DFT results

compound & space group & case & method & remark & result \\
\hline
diffusion of the pair of substitutional Ru and a vacancy on Ni sites along the (011) twin boundary in MnP-type NiSi & - & - & DFT (r2SCAN) & not checked against measurements & migration barrier (along [100]) 2.57 eV; migration barrier (along [01-1]) 2.67 eV; migration barrier in the easiest direction minus the bulk's -0.44 eV; migration barrier in the easiest direction minus the bulk's, plus the segregation energy -0.68 eV \\
Al$_7$BN$_8$ & Cm & K-on-Al substitution (KAl), chemically ordered alloy, 4b site, 4 N neighbors, mean bond length 1.90 Å & r2SCAN with HSE06 band edges + a polaron self-interaction correction & a lower state may be missing; the host's gap may be too narrow & transition level above valence band (-1/-2) 2.39 eV; transition level below conduction band (-1/-2) 2.69 eV \\
interstitial-type H defect near the boundary of non-crystalline La$_2$O$_3$ on non-crystalline HfO$_2$ & - & within amorphous HfO$_2$, 5.2 Å off interface 1, attached to 1 O in charge state q = +1, to 3 Hf in charge state q = -1 & hybrid DFT (HSE06) & one site in one model; shallow levels aren't counted & stable charge with the Fermi level at the VBM of amorphous La2O3 1 e; stable charge with the Fermi level at the CBM of amorphous La2O3 -1 e \\
Ga$_2$O$_3$ in the amorphous state & - & Ga atom (bonded to 4 O; 2.54 Å from the defect) at interstitial H (charge -1; as a hydroxyl; nearest metals Ga at 2.4 Å, Ga at 2.4 Å, Ga at 2.5 Å, Ga at 3.0 Å and Ga at 3.2 Å) & LAK on r2SCAN geometries & such values missed their lab check; a learned potential made the glass; metals trap two of the electrons & quadrupole coupling C_Q of ⁷¹Ga 17.7 MHz \\
clean Ag(111) & - & band of the antisymmetric deformation of CH3 bonded to Si (mixed with the antisymmetric deformation of CH3 bonded to N; 6 modes per cell) at the reacting site after the step SiMe3(NMe2) → SiMe3* + NMe2*, simulation cell of 1.2 nm² & r2SCAN+rVV10 & such values missed their lab check in r2SCAN+rVV10; the product may have lower forms & harmonic wavenumber of the band's lowest mode 1416 cm-1; harmonic wavenumber of the band's highest mode 1444 cm-1 \\
GaN (gallium nitride) & - & Ca–Sc defect pair (CaGa–ScGa), charge +1, spin 1, about Cs symmetry, nucleus: N with 4 Ga at 1.93 to 1.96 Å, 2.89 Å from the atom with the most spin, mean of 2 alike & PBEsol on HSE06 geometries & - & isotropic ¹⁴N hyperfine coupling a 0.84 MHz; axial ¹⁴N hyperfine coupling b (A∥ = a + 2b) 1.32 MHz; quadrupole coupling eQVzz/h of ¹⁴N 0.31 MHz; net spin on the atom (in its Voronoi cell) 0.059 electrons \\
reaction AlH3(N(CH3)3)* → AlH2(N(CH3)3)* + H* on Ru(0001) precovered with 1.3 hfac per nm² & - & 1.59 nm² cell, hfac: hexafluoroacetylacetonate & optB88-vdW//rev-vdW-DF2 & the same calculation in rev-vdW-DF2 missed its lab check on clean surfaces' barriers; the clean surface's value is doubtful; the clean surface's cell may differ in width & energy of the transition state less that on the clean surface, both relative to the gas -0.59 eV \\
HfO$_2$/Si(001) & - & Si atom (bonded to 1 O at 1.66 Å, 1 N at 1.73 Å and 2 Si at 2.33 to 2.37 Å; bonded to the added N; 0.6 Å into the Si from the interface) at a Si dangling bond (backed by two Si and one O) with added NH2 (charge 0; 0.4 Å into the amorphous HfO2 from the interface) in a stack & HSE06 ΔSCF & atoms' shifts narrowly missed their lab check; one small model of the interface; the frozen core made Si's shifts 12% too large in test molecules & core-level Si 2p binding-energy shift (relative to the same atom without the defect) 0.21 eV \\
Si(110) covered by 1 ML F (one per top Si atom) & - & etch step (*Si)(*SiF)SiF2 + Br(g) → (*Si)SiBrF2 + *SiF• (Br• breaking the Si-Si chain bond; once the site has reacted with 1 F2), cell area 1.25 nm² & RPBE//r2SCAN+rVV10 & not checked against measurements; without the halogen atom's spin-orbit coupling & reaction energy (from the separated reactants to the product) -0.43 eV \\
amorphous oxide with a metal composition of In:Ga:Zn = 2:1:2 & - & O atom (bonded to 1 In, 1 Ga and 1 Zn; 3.60 Å from the defect) at an O vacancy with one H 3.5 Å away (charge -1; as H on metal; the missing O was bonded to 2 In and 1 Zn; the metals nearest to the vacant site are In at 1.6 Å, Zn at 1.7 Å, Zn at 1.8 Å, In at 3.6 Å and Zn at 4.0 Å) & HSE06 on r2SCAN geometries & such values missed their lab check; a learned potential made the glass; metals trap two of the electrons, and in HSE06 such forms are almost never as stable as charge +1 & quadrupole coupling C_Q of ¹⁷O 4.65 MHz \\
alpha-Al2O3 & R-3c & Cl on O's site next to La on Al's site, in its lowest form at each charge & DFT (r2SCAN) & not checked against measurements & relaxation volume (charge +1, Fermi level at the valence band top) 29.2 Å³; relaxation volume (charge +1, Fermi level at the conduction band bottom) 37.2 Å³; slope of the formation energy with tensile biaxial strain in the (001) plane (charge +1, Fermi level at the valence band top) -793 meV/%; slope of the formation energy with tensile strain under uniaxial stress along [100] (charge +1, Fermi level at the valence band top, minimum over orientations) -294 meV/%; slope of the formation energy with tensile strain under uniaxial stress along [100] (charge +1, Fermi level at the valence band top, maximum over orientations) -263 meV/% \\
TS of the protolysis SiH$_3$N(CH$_3$)$_2$(g) + (CH$_3$)$_3$CNH$_2$(g) → SiH$_3$NHC(CH$_3$)$_3$(g) + HN(CH$_3$)$_2$(g) & - & singlet pathway & ωB97X-D3(BJ) & - & H-N distance (forming bond) 1.23 Å; H-N Mayer bond order (forming bond) 0.52 \\
4H-silicon carbide & P6$_3$mc & As–vacancy defect pair (AsSi–VSi), hexagonal and quasi-cubic Si sites, net spin 3 μB at charge 0 and 2 μB at charge -1, metastable configuration at charge -1 & DFT (r2SCAN) & the same atoms are lower as another defect; the spin is unsure; this method missed its lab check & transition level above valence band (0/-1) 1.52 eV; transition level below conduction band (0/-1) 1.08 eV \\
β-Si$_3$N$_4$(0001) (6.0 NH$_2$/nm², 6.0 NH/nm²) & - & O atom (in a molecule with no bond to the surface; bonded to C and Si; one of 3 alike) of intact adsorbed Si(nPr)(OMe)3, at a coverage of 0.67/nm² & PBEsol ΔSCF on r2SCAN+rVV10 geometries & not checked against measurements & core-level O 1s binding-energy shift (relative to O bonded to C and Si in gaseous Si(nPr)(OMe)3) -0.45 eV \\
Pt$_2$Si (diplatinum silicide) & I4/mmm & freestanding 0.41-nm-thick (112)-oriented thin film, 2 atomic layers thick, [1-10] transport direction, T = 300 K & PBEsol on rescaled r2SCAN geometries & not checked against measurements & ballistic conductance per width (Fermi level shifted by -0.2 eV) 3.25 G₀/nm; ballistic conductance per width (Fermi level shifted by -0.1 eV) 3.34 G₀/nm; ballistic conductance per width (Fermi level shifted by +0.1 eV) 3.44 G₀/nm; ballistic conductance per width (Fermi level shifted by +0.2 eV) 3.36 G₀/nm \\
low-cristobalite SiO$_2$(101) (single-silanol coverage: 4.9 nm⁻²) & - & band of the symmetric Si-C stretch of CH3 bonded to Si (mixed with the symmetric Si-O stretch of O bonded to two Si; one mode per cell) at the reacting site before the step O-SiMe3* + Al2Me6 → O-Al2Me5* + SiMe4 (earlier: SiMe3(NMe2) binds at O-H and loses NMe2 as HNMe2), simulation cell of 1.6 nm² & DFT (PBEsol) & such values missed their lab check in r2SCAN+rVV10; less sure, as it couples to atoms that were held & harmonic wavenumber 585 cm-1 \\